Computed values

r²SCAN+rVV10 run on chromium sulfide CrS2 (C2/m, monoclinic), same cell size and shape as TiS2 finished: net moment = 0.70 μB per atom
r²SCAN run on calcium ferrite-type CaAl2O4, (001) plane strained biaxially by +3% finished: mean in-plane stress, positive in tension = 10.79 GPa
SCAN run on francium potassium aluminum chloride Fr2KAlCl6 (Fm-3m, cubic) (remark: doubtful) finished: hole mass (harmonic mean over directions) = 2.522 m_e
HSEsol+SOC run on titanium platinum nickel germanide Ti3Pt2NiGe3 (P3m1, trigonal) finished: theoretical smallest direct gap = 1.667 eV, hole mass (harmonic mean over directions) = 0.741 m_e
rev-vdW-DF2 run on BAl4N2P3 (I-4m2, tetragonal) finished: density of states within about 0.2 eV of the Fermi level = 0.096 states/eV per atom
HSEsol run on corundum-type Mg4Ta2O9, under biaxial strain of +2% in the (11-20) plane, other dimensions fixed finished: theoretical band gap = 5.82 eV
GW (G₀W₀@r²SCAN) run on CsLiTeBr4Cl2 (C2), at 4 GPa finished: theoretical smallest direct gap = 4.023 eV
r²SCAN run on MgGa2SiN4 (Pmm2, orthorhombic) finished: shear modulus (Hill average) = 104.6 GPa, Young's modulus (Hill average) = 263.4 GPa, Poisson's ratio (Hill average) = 0.260, longitudinal speed of sound in a polycrystal = 8.329 km/s, transverse speed of sound in a polycrystal = 4.744 km/s
rSCAN run on LaFCl2 (R3m, rhombohedral) finished: theoretical band gap = 4.78 eV
PBEsol run on Lu2Mn2O3Se2 (I4/mmm, tetragonal) (remark: not the ground state) finished: bulk modulus = 91 GPa
HSE06 run on copper yttrium manganese selenide Cu2YMnSe4 (I-42m, tetragonal) finished: net moment = 0.50 μB per atom
M05-2X run on TiSn2S5Se (Cm) finished: theoretical band gap = 3.48 eV
rVV10 run on C10H8I2N2Pt (C2/c, monoclinic), at a pressure of 4 GPa finished: lowest optical phonon at the zone centre (negative if imaginary) = 21.54 cm⁻¹
r²SCAN run on beryllium cadmium selenide BeCd6Se7 (R3, rhombohedral) finished: elastic Debye temperature = 205.3 K
AM05 run on Pt-Pd-Fe compound PtPd3Fe4 (I4/mmm, tetragonal), spin-unpolarized (remark: doubtful: it includes the strain energy of another functional's geometry) finished: energy relative to the ferromagnetic start = 694.2 meV per Fe atom
SCAN run on PtPdSn4 (P4/mmm) finished: density of states within about 0.2 eV of the Fermi level = 0.312 states/eV per atom
HSE06 run on Ba3SSe2 (P-3m1), +1% biaxial strain in the (11-20) plane finished: strain normal to the (11-20) plane = -0.712 %
rev-vdW-DF2 run on CrSCl (Pmmn, orthorhombic), (001) plane strained biaxially by +1% finished: largest spin moment on one atom = 2.895 μB, magnetocrystalline anisotropy (positive for an easy axis) = -0.003 meV/atom, magnetocrystalline anisotropy per volume (positive for an easy axis) = -0.028 MJ/m³, orbital moment of the most magnetic element = -0.022 μB, energy relative to the unstrained cell = 1.648 meV/atom, mean in-plane stress, positive in tension = 1.445 GPa
r²SCAN0 run on cadmium zirconium fluoride CdZrF6 (R-3, rhombohedral) finished: theoretical band gap = 9.42 eV
PET-OMAD-S (machine-learned potential) run on Cs2CuBrCl6 (I4/mmm) (remark: without LO-TO splitting) finished: top optical phonon = 371 cm⁻¹
PBEsol run on barium iridium oxide Ba2IrO4 (I4/mmm, tetragonal), (100) plane strained biaxially by -0.8% finished: volume = 14.8 Å³ per atom
LDA run on Ba2Pt4GeSb3 (P-4m2, tetragonal), (110) plane strained biaxially by +2.4% (remark: doubtful) finished: density of states within about 0.2 eV of the Fermi level = 0.598 states/eV per atom
HSE06 run on BaRhRuSn2 (P4/nmm) finished: theoretical band gap = 0.00 eV
r²SCAN+rVV10 run on tantalum boride Ta3B2 (P4/mbm, tetragonal), ε_[100] = +1%, uniaxial finished: density of states within about 0.2 eV of the Fermi level = 0.243 states/eV per atom